Simulation summary

1. phosphosilicate glass (P/Si molar ratio 0.125, simulated as Si32P4O74), reaction P-O + HF → P-F + H-O of one molecule with one P-O bond, at one 1.56 Å bond picked as typical, with the attacked P bonded to 4 O, and the leaving O to 1 P and 1 Si at an angle of 143° to the bond, in the product: r²SCAN+rVV10 (remark: the glass is a bond-switching model) distance from the attacked P to the leaving O 2.96 Å, distance from the attacked P to the molecule's F 1.55 Å, distance from the molecule's F to the transferred H 3.80 Å, distance from the leaving O to the transferred H 0.98 Å
2. borophosphosilicate glass (BPSG) with 3 B and 2 P atoms per 14 Si atoms (Si28B6P4O75 cell), reaction P-O + H2O → P-OH + H-O of one molecule with one P-O bond, at one 1.57 Å bond picked for a low transition state, with the attacked P bonded to 4 O, and the leaving O to 1 P and 1 Si at an angle of 128° to the bond, with the molecule beside it, before it reacts: r²SCAN+rVV10 (remark: the glass is a bond-switching model) distance from the attacked P to the leaving O 1.57 Å, distance from the attacked P to the molecule's O 3.15 Å, distance from the molecule's O to the transferred H 0.97 Å, distance from the leaving O to the transferred H 4.34 Å